Calculated properties

Task: estimate the HSE06 result for ordered SrCaMgSbAs0.5P0.5 (Cm).
Answer: E_f -1.11 eV per atom

Task: estimate the GFN1-xTB (tight binding) result for PbSi5C6 (Pmm2).
Answer: harmonic average of the effective mass of holes over crystal directions 1.344 m_e, polycrystalline shear modulus in the Voigt-Reuss-Hill approximation 120.5 GPa, modulus of elasticity (Hill average) 297.6 GPa, νH 0.234 and polycrystalline P-wave velocity 8.488 km/s

Task: estimate the HSE06 result for ordered Sc0.4In0.2Al0.4N (R-3m) ((0001)-plane biaxial strain: -3.6%).
Answer: calculated bandgap 1.60 eV

Task: estimate the MACE-MPA-0 (machine-learned potential) result for CsRbSiH6 (F-43m).
Answer: polycrystalline transverse sound velocity 1.062 km/s and Debye temperature from elastic constants 140.6 K